Computed values

Compound & Symmetry & Functional & Energy of mixing from GaN and GaAs in the P63mc structure [meV/atom] \\
\hline
Ga$_{3}$AsN$_{2}$ & Cmc2$_{1}$, #36 & r2SCAN & 181.3 \\